hexagonal Bi2 Ge3 O9 in P6$_3$/m, #176 | GW (G0W0@r2SCAN) | calculated largest energy gap near the Fermi level: 5.226 eV | calculated energy gap between occupied and unoccupied states: 5.226 eV